Calculated properties

With PBE0-D3(BJ), we obtain for gaseous Mg(mmp)2 (mmp: 1-methoxy-2-methyl-2-propoxo) a shortest centre–ligand Mg–O bond length of 1.873 angstrom, a longest Mg–O coordination distance at the Mg center of 2.072 angstrom, an intrinsic atomic orbital charge on the central Mg of 1.65 e and a q(Mg) of the central atom from Bader analysis of 1.75 e.

Calculations on gaseous [Mg(OMe)2]2 with PBE0-D3(BJ) yield a shortest centre–ligand Mg–O bond length of 1.769 angstrom, a longest Mg–O coordination distance at the Mg center of 1.932 angstrom, an intrinsic atomic orbital charge on the central Mg of 1.70 e, a q(Mg) of the central atom from Bader analysis of 1.76 e and a distance between the two central atoms of 2.864 angstrom.

Calculations on gaseous Mg(OH)(OMe)⁻ (doublet, anion of: hydroxo(methoxo)magnesium) with ωB97X-D3(BJ) yield a distance from the Mg centre to the nearest ligand O atom of 1.857 angstrom, a longest center-to-ligand Mg–O distance of 1.876 angstrom and an O–Mg–O angle of 126 °.

Calculations on gaseous Mg(O2CH)2⁺ (doublet, rearranged, cation of: bis(formato)magnesium) with ωB97X-D3(BJ) yield a minimum interatomic separation between Mg and O of 1.924 angstrom.

With PBE0-D3(BJ), we obtain for gaseous Mg(acac)2(NH2Me) (acac: acetylacetonato) a shortest centre–ligand Mg–O bond length of 1.975 angstrom, a longest Mg–O coordination distance at the Mg center of 2.016 angstrom, a Mg-L bond length (L bound through N) of 2.185 angstrom, an intrinsic atomic orbital charge on the central Mg of 1.64 e and a q(Mg) of the central atom from Bader analysis of 1.77 e.

With r²SCAN, we obtain for MgO (space group Fm-3m) (pure shear stress on the (111) plane in the [11-2] direction) (remark: past the first instability in r2SCAN) a shortest Mg–O bond length at peak stress among bonds present in the unstrained crystal of 1.86 angstrom and a longest Mg-O distance at maximum stress among pairs that are neighbours in the undeformed lattice of 2.44 angstrom.